DFT results

V3PN (space group Cmcm) was studied in r2SCAN, where its modulus of rigidity (G) equals 121 GPa and its E equals 312 GPa.
Within r2SCAN+U, RaFeSi2O6 (space group P4/mmm) is found to have a volume of 15 Å3/atom.
SrBaK2As2 (space group Pmc2_1, no. 26) was studied in r2SCAN+rVV10, where its calculated Eg^dir equals 1.60 eV.
Within r2SCAN, Al3SiO5N (space group P1, no. 1) is found to have a ρ of 4.01 g/cm³, a formation energy ΔEcp relative to the most competing phases of 175 meV per atom and a cohesive energy of 6.21 eV atom⁻¹.
Within r2SCAN+rVV10, CsLa2Cl7 (space group Cmcm) is found to have a net magnetization of 0.0 μB per atom.
Within PBE, Cr2Ba2CsF11 (space group I4/mmm, no. 139) is found to have a net magnetization of 0.0 μB per atom.
As measured, BaTa2O6 (hexagonal, P6/mmm) has a density of 7.65 g/cm³ (experimental density). Within r2SCAN, barium metatantalate (BaTa2O6) (space group P-31m, no. 162) is found to have a ρ of 7.01 g/cm³ and a cohesive energy of 7.12 eV atom⁻¹.
Within PBE, AgRuF7 (space group Imma) is found to have a net magnetization of 0.0 μB per atom.
Within r2SCAN, VMgCs2F6 (space group Fm-3m, no. 225) is found to have a net magnetization of 0.3 μB per atom.
GaCsO2 (space group I-42d, no. 122) was studied in PBE, where its calculated Eg equals 3.0 eV.
Within HSE06, LuTeF (space group Cmcm, no. 63) is found to have a calculated Eg^dir of 2.75 eV.
Within r2SCAN+U+rVV10, LiMoO2 (space group Fd-3m) is found to have a volume of 11 Å3/atom.
Within r2SCAN, Bi4CdLa2 (space group I-4m2, no. 119) (spin polarisation off) is found to have a ρ of 8.86 g/cm³, a cohesive energy of 3.33 eV atom⁻¹ and a DOS at the Fermi level of 0.40 per eV per atom.
Within r2SCAN+rVV10, BiTlI4 (space group P2/c, no. 13) (remark: the crystal is unstable) is found to have a decomposition energy for loss of solid I of 0.56 eV per I atom.
Mn3Sr2AsP3 (space group Imm2, no. 44) was studied in r2SCAN, where its net magnetization equals 0.0 μB per atom.
Co2AgSeCl3 (space group P222_1, no. 17) was studied in r2SCAN, where its ρ equals 3.79 g/cm³.